Calculated properties

rev-vdW-DF2 gives hexafluoroacetylacetone (enol) adsorbed on Mo(110), with half a layer of O in threefold hollows (2×1) (molecular adsorption, coverage 0.89 nm⁻²) (remark: at best metastable, as a reacted form is lower in r2SCAN+rVV10) a min. d(O–Mo), adsorbate O to surface Mo of 2.13 Å.